DFT results

Task: estimate the SG4 result for a Sr3IrN3(0001) slab (P63/m) (5.2 Å film) (remark: doubtful: it includes the strain energy of another functional's geometry).
Answer: surface energy γ 0.65 J/m^2

Q: What does HSE06 give for Y4ZnGa3 (Imm2)?
A: The DOS near E_F (about ±0.2 eV) is 0.583 states/eV per atom.

Task: estimate the PET-MAD-S 1.6+D3(BJ) (machine-learned potential) result for a sheet of ThNAt (P4/nmm) (2 layers).
Answer: cleavage energy E_cl 0.36 J/m^2

Q: What does optB86b-vdW give for Pd6InSb (I4/mmm) (remark: doubtful: it includes the strain energy of another functional's geometry)?
A: The formation energy from the elements is -0.29 eV per atom.

Task: estimate the LDA result for a Sb-on-Mo substitution (site 2 of 2) in TiMo2TaSe8 (Pmm2) (1 in 8) (remark: doubtful: it includes the strain energy of another functional's geometry).
Answer: substitutional energy 2.94 eV

Q: What does r²SCAN give for ordered ZrIrCuAl0.75Ga0.25 (P-43m)?
A: The formation energy from the elements is -0.68 eV per atom.

Task: estimate the r²SCAN result for a neutral vacant S site (3-fold site) in Ta4AlS8 (I-4m2) (26-atom cell).
Answer: mean outward relaxation of the nearest neighbours around the defect -0.140 Å and maximum host-atom displacement Δr_max 0.142 Å

Q: What does vdW-DF-C09 give for an As-on-S substitution (site 2 of 2) in Hf2TaS4Se2 (P-3m1) (1 in 16) (remark: doubtful: it includes the strain energy of another functional's geometry)?
A: The substitutional energy is 2.78 eV.

Q: What does WC give for P substituting for C (site 4 of 8) in TiSi3C4 (P3m1) (12.5% P) (remark: doubtful)?
A: The net μ_spin per cell is 0.222 Bohr magnetons and the largest atomic spin magnetic moment is 0.066 Bohr magnetons.

Q: What does PBEsol give for the (100) surface of ScSbTe (I4/mmm) (4.1 Å film)?
A: The E_vac − E_VBM is 4.92 eV.

Task: estimate the HISS result for a NbWMo4(100) slab (Cmm2) (6.3 Å film).
Answer: theoretical VBM–CBM gap 0.00 eV

Q: What does r²SCAN give for SrMgPt2Zn (I-4m2)?
A: The DOS near E_F (about ±0.2 eV) is 0.349 states/eV per atom.

Q: What does r²SCAN give for TaW2Mo4 (Cm)?
A: The cell parameter a is 10.05 Å, the unit-cell parameter b is 3.173 Å, the c-axis length is 7.089 Å, the theoretical density is 13.83 g/cm3, the average nearest-neighbor distance ⟨d_NN⟩ is 2.727 Å and the lattice parameter β (conventional cell) is 98.08 °.

Task: estimate the PBEsol result for a Zn-on-Ga substitution in TiMo2GaC2 (P63/mmc) (1 in 8).
Answer: DOS near E_F (about ±0.4 eV) 0.413 states/eV per atom

Task: estimate the HSE06 result for a CaHgI2(11-20) slab (R-3m) (15.4 Å film).
Answer: E_vac − E_VBM 6.08 eV

Q: What does r2SCAN+D3(BJ) give for ordered Hf0.5Zr0.5Se0.5Te1.5 (P1)?
A: The DOS near E_F (about ±0.4 eV) is 0.179 states/eV per atom.